Calculated properties

We ran HSE06 on the (11-20) face of trigonal Al2C (#164) (t_film = 4.6 Å) and found that its work function is 4.86 eV.

We ran LDA on a neutral Hf vacancy defect (Vac_Hf) (next to 3 S, 2 Se and 1 Te) in monoclinic Hf3S2SeTe3 (#8) (supercell size: 27 atoms) (remark: doubtful: the cell, or its vacuum, may be too small for this result) and found that its average DOS within approximately ±0.4 eV of the Fermi level is 0.093 states/eV per atom.

When a Cu dopant on an Al site (Cu_Al) in monoclinic Ni5Al2Ge (#12) (1/8 substitution) is calculated with r2SCAN+rVV10 (remark: doubtful: the average over energy may be far from the value at the Fermi level itself, and can even change the other way), the average DOS within approximately ±0.4 eV of the Fermi level is 0.595 states/eV per atom.

When the (100) face of tetragonal ordered Mg0.6Hg0.4Se (#119) (t_film = 8.5 Å) is calculated with MS1, the ionisation energy is 5.58 eV.

When a Si dopant on an Al site (Si_Al) (site 1 of 2) in trigonal In4Al2P3As3 (#156) (1/8 substitution) is calculated with r2SCAN (remark: doubtful: the moment doesn't fit the electron count, so bands are partly filled on this k-mesh), the net spin magnetization integrated over the cell is 0.556 μB and the highest spin moment of any atom is 0.120 μB.

We ran optB86b-vdW on the (100) face of orthorhombic CaMgGe (#62) (t_film = 18.5 Å) (remark: doubtful: it includes the strain energy of another functional's geometry) and found that its γ_surf is 0.98 J/m2.

We ran r2SCAN on rhombohedral Sc3InC (#166) and found that its lattice constant a is 6.424 Å and its length of lattice vector c is 7.869 Å.

We ran PBEsol on the (001) face of orthorhombic Sc3Se (#63) (t_film = 12.7 Å) and found that its average DOS within approximately ±0.2 eV of the Fermi level is 1.177 states/eV per atom.

We ran PBEsol on the (11-20) face of hexagonal chromium dinitride (CrN2) (#187) (t_film = 9.4 Å) and found that its calculated band gap is 0.00 eV.

We ran HISS on orthorhombic TaW3Mo4Ru4Pt4 (#71) and found that its average DOS within approximately ±0.4 eV of the Fermi level is 0.421 states/eV per atom and its energy of mixing ΔE_mix (reference states: WMoRuPt and TaMoRuPt, both in space group Pmmm) is -4.170 meV atom⁻¹.

We ran r2SCAN+SOC on a neutral Cd vacancy (site 4 of 5) in Pb3Cd5S6Te2 (Cm) (32-atom cell, from the pure elements) (remark: doubtful: it includes the strain energy of another functional's geometry) and found that its formation energy is 1.78 eV.

When a S dopant on an O site (S_O) (site 1 of 3) in monoclinic YCrO4F (#12) (1/16 substitution) is calculated with HSE06, the calculated maximum bandgap in the neighbourhood of the Fermi energy is 2.771 eV and the calculated ε(lowest unoccupied) − ε(highest occupied) is 2.771 eV.

We ran HSE06 on a thin film exposing the (110) face of Ir2Co (~9 Å thick ({100} of the parent cubic lattice), outermost Co replaced by Rh) (remark: doubtful) and found that its work function is 5.36 eV.

When CoNiSn4 (R-3m) is calculated with r2SCAN, the formation enthalpy is -0.06 eV per atom.

When a neutral Ge vacancy defect (Vac_Ge) (site 1 of 2) in monoclinic Ge2Si3C3 (#6) (32 atoms per supercell, pure elements as reference) is calculated with PBEsol, the formation energy is 0.03 eV.

When trigonal Ba3TaTi2O9 (#164) is calculated with TASK, the average DOS within approximately ±0.4 eV of the Fermi level is 0.232 states/eV per atom.

When the (10-10) face of alpha-uranium trioxide (#164) (t_film = 16.3 Å) is calculated with PBEsol+U, the electron affinity (EA) is 5.32 eV.

We ran MGGAC on a Zn dopant on a Cu site (Zn_Cu) (next to 6 Cu and 6 Ni) in hexagonal CoNiCu2 (#187) (Zn doping level: 6.25%) and found that its average DOS within approximately ±0.4 eV of the Fermi level is 0.642 states/eV per atom, its spin polarisation near the Fermi level is -46.15 %, its net spin magnetization integrated over the cell is 17.58 μB and its highest spin moment of any atom is 1.940 μB.

We ran PBEsol on a neutral Mg vacancy defect (Vac_Mg) (site 2 of 2) in monoclinic Mg2CdO3 (#9) (36 atoms per supercell, pure elements as reference) and found that its formation energy is 8.66 eV.

We ran HSE12s on the neutral O interstitial (O_i) in hexagonal SrPt2Zn3 (#191) (supercell size: 36 atoms) and found that its average DOS within approximately ±0.4 eV of the Fermi level is 0.281 states/eV per atom.

We ran PBEsol on a Pb dopant on a Si site (Pb_Si) in hexagonal LaRh6Si3Sb (#187) (1/9 substitution) and found that its average DOS within approximately ±0.4 eV of the Fermi level is 0.426 states/eV per atom.

We ran r2SCAN+D3(BJ) on a 2D slab of monoclinic Hf2SnSe5Te (#8) (2L) (remark: doubtful) and found that its ionisation energy is 5.69 eV.

We ran r2SCAN+SOC on the (110) face of tetragonal Ta5Mo4Pt (#123) (t_film = 4.6 Å) (remark: doubtful: it includes the strain energy of another functional's geometry) and found that its γ_surf is 2.71 J/m2.

We ran r2SCAN on a neutral Ir interstitial in CaTi2Ir3 (P4/mmm) (54-atom cell, from the pure elements) and found that its formation energy is 3.35 eV.